Computed values

## O dangling bond (backed by two Al) with F in place of the O near the interface of amorphous Al2O3 on monolayer MoS2, distance from interface 2 into the amorphous Al2O3: 2.0 Å
r2SCAN+rVV10 results
remark: one site in one model; shallow levels aren't counted
stable charge state q for all Fermi levels in the gap of the MoS2 monolayer: 0.00 e